Computed values

Q: What does PBEsol give for monoclinic ordered In0.6Ga0.4P0.6Sb0.1As0.3 (Pm) (remark: doubtful: it includes the strain energy of another functional's geometry)?
A: The energy of mixing from In3Ga2P3As2 and In3Ga2P3Sb2 in the Cm structure is -2.292 meV/atom.